First-principles data

formula; functional; remark; E_seg relative to the most stable bulk W site (negative = bound) [eV]
diffusion of F atoms along the Σ5 (210) symmetric tilt grain boundary ([001] tilt axis) in bcc W; PBEsol; the same calculation in r2SCAN missed its lab check; -3.17